Calculated properties

Q: What does r²SCAN-D4//ωB97X-D3(BJ) give for gaseous TaEt (name: ethyltantalum) (remark: not checked against measurements)?
A: The vertical ionization potential is 6.47 eV, the adiabatic IE with rearrangement upon ionization is 6.27 eV, the vertical EA is 0.64 eV, the AEA is 0.71 eV and the VDE of the anion is 0.65 eV.